Simulation summary

Calculations on niobium antimonide (NbSb2) in No. 12 with r²SCAN yield a plasmonic figure of merit −ε′/ε″ at 633 nm of 0.00, a reflectance (633 nm) of 49 % and a daylight transmittance at a film thickness of 10 nm of 20 %.